Simulation summary

* VO(AsO4) (P21/c): DFT-r2SCAN r2SCAN band gap without spin-orbit coupling 2.64 eV
* Nb2NiPd9 (#123): DFT-r2SCAN principal component of the electric field gradient at the niobium site -0.31 ×10²¹ V/m², EFG asymmetry (Nb) 0.05, abs(C_Q) for Nb 2.38 MHz, max. NQR freq. (Nb) 0.397 MHz, principal component of the electric field gradient at the nickel site -9.20 ×10²¹ V/m², EFG asymmetry (Ni) 0.01
* VNiZn2 (P4/mmm): DFT-r2SCAN ε_2^inter(3 eV) 18, ε_2^inter(5 eV) 6.9
* VAlAsO (P4/nmm): DFT-r2SCAN number of 4p electrons per arsenic atom in filled states 3.8, arsenic 4p band centre (filled states only, Fermi level at zero) -2.82 eV, number of 2p electrons per oxygen atom in filled states 5.1, oxygen 2p band centre (filled states only, Fermi level at zero) -6.67 eV
* ordered SrMg0.2Zn0.8 (#123): DFT-r2SCAN bare Drude plasma energy 4.42 eV, lowest principal unscreened plasma frequency 4.31 eV, lowest plasmon excitation energy 9.30 eV, quasi-static Q_LSPR (−ε_1/ε_2) at 633 nm 0.56, fraction of incident sunlight absorbed by an opaque specimen 32 %, VLT (10 nm film) 39 %
* Tl4CeTe4 (C2/m): r2SCAN+rVV10 splitting of the top two valence bands 0.19 eV
* zinc aluminum sulfide (ZnAl2S4) (#6): DFT-r2SCAN m_e* (9° from [001]) 0.26 m₀, effective mass of electrons along the crystallographic b axis 0.30 m₀, effective mass of electrons at an angle of 9° to the normal of the (100) plane 0.39 m₀
* ordered In0.5Ga0.5F2 (#15): DFT-r2SCAN average volume per atom 14.2 Å³/atom
* Co3RuGa4 (#47): DFT-r2SCAN elastic stiffness C11 262 GPa, elastic stiffness C12 135 GPa, elastic stiffness C13 121 GPa, elastic stiffness C22 330 GPa, elastic stiffness C23 97.8 GPa, elastic stiffness C33 318 GPa
* Mg2MnPt9 (#123): DFT-r2SCAN intraband plasma frequency 5.22 eV, Fermi-surface rms average of v_F 4.39 ×10⁵ m/s, ρ_0λ product 8.79 ×10⁻¹⁶ Ω m², smallest intraband plasma frequency 4.57 eV, ħω_p (max) 5.52 eV, figure of merit ρλ along the optimal transport axis 8.03 ×10⁻¹⁶ Ω m²
* BaCu2CdF8 (#97): DFT-r2SCAN enthalpy of formation -2.58 eV atom⁻¹
* Rb2Al2P2S9 (#31): r2SCAN+rVV10 splitting of the top two valence bands 0.00 eV
* RaCeCl4 (C2/c): r2SCAN+U enthalpy of formation -2.67 eV atom⁻¹
* NaCa3RhO6 (R-3c): r2SCAN shifted to the HSE06 gap static refractive index n(0) 2.82, electronic part of the relative permittivity (ε_el) 7.94, index of refraction at 589 nm 1.98, long-wavelength birefringence 0.621, double refraction for 589 nm light 2.001, photon energy at which the direct absorption coefficient reaches 1 μm⁻¹ 1.42 eV
* Zr2Te2Se (#164): r2SCAN+rVV10 average volume per atom 26.7 Å³/atom
* La5ZnGe3 (#193): DFT-r2SCAN magnetization M 0.27 μ_B/atom
* AgCu2TeS (#11): DFT-r2SCAN dip position in the reflection spectrum 680 nm, reflectivity at the dip 8 %
* Fr2MgTe2 (#72): r2SCAN+rVV10 principal component of the electric field gradient at the tellurium site -9.30 ×10²¹ V/m², EFG asymmetry (Te) 0.03
* RbPuSnSe3 (#11): DFT-HSE06 calculated band-gap energy 1.48 eV
* HfGeS (#129): DFT-r2SCAN abs(C_Q) for Ge 62.1 MHz, max. NQR freq. (Ge) 10.4 MHz, principal component of the electric field gradient at the sulfur site -2.52 ×10²¹ V/m², EFG asymmetry (S) 0.00, abs(C_Q) for S 4.22 MHz, max. NQR freq. (S) 2.11 MHz
* Ba2TiVS6 (P-3m1): r2SCAN shifted to the HSE06 gap static refractive index n(0) 3.26, electronic part of the relative permittivity (ε_el) 10.6, index of refraction at 589 nm 2.70, long-wavelength birefringence 0.507, double refraction for 589 nm light 0.282, photon energy at which the direct absorption coefficient reaches 1 μm⁻¹ 1.16 eV
* CdTi(SO4)3 (#161): DFT-r2SCAN electron DOS effective mass 14 m₀, N_C (300 K) 1.3e+21 per cm³, spacing of the two lowest CBs 0.00 eV, effective mass of holes 13 m₀, m_dh* 20 m₀, hole effective density of states (Nv) at 300 K 2.2e+21 per cm³
* Sr2N2S (C2/c): r2SCAN shifted to the HSE06 gap static refractive index n(0) 2.31, electronic part of the relative permittivity (ε_el) 5.34, index of refraction at 589 nm 2.99, long-wavelength birefringence 0.545, double refraction for 589 nm light 1.794, photon energy at which the direct absorption coefficient reaches 1 μm⁻¹ 1.81 eV
* HfTeSe4 (#10): r2SCAN+rVV10 m_e* (⊥ ab) 0.16 m₀, effective mass of electrons along the crystallographic b axis 0.21 m₀, a-axis electron effective mass 0.57 m₀
* Eu3(BO3)2 (C2/c): DFT-r2SCAN nearest-neighbour bond length d(B–O) 1.38 Å, nearest-neighbour bond length d(Eu–O) 2.44 Å
* K2ZnGeF6 (#148): DFT-r2SCAN enthalpy of formation -2.62 eV atom⁻¹
* NaZn3(H2AsO4)(AsO4)2 (C2/c): DFT-HSE06 calculated band-gap energy 4.61 eV
* Ca2GaSi (#11): DFT-r2SCAN elastic stiffness C11 92.0 GPa, elastic stiffness C12 22.5 GPa, elastic stiffness C13 27.3 GPa, elastic stiffness C22 120 GPa, elastic stiffness C23 22.0 GPa, elastic stiffness C33 87.7 GPa
* Rb2K5Au5O2 (#71): DFT-r2SCAN principal component of the electric field gradient at the rubidium site -12.8 ×10²¹ V/m², EFG asymmetry (Rb) 0.01, abs(C_Q) for Rb 41.2 MHz, max. NQR freq. (Rb) 20.6 MHz, principal component of the electric field gradient at the oxygen site 11.0 ×10²¹ V/m², EFG asymmetry (O) 0.13
* Li4CaCu3F12 (#204): DFT-HSE06 calculated band-gap energy 5.53 eV
* U2Re2C3 (#12): DFT-r2SCAN nearest-neighbour bond length d(Re–C) 2.06 Å, nearest-neighbour bond length d(U–C) 2.47 Å
* Rh3Pt5 (#123): DFT-r2SCAN magnetisation μ_0M 0.19 T, spin polarization at the Fermi level 8 %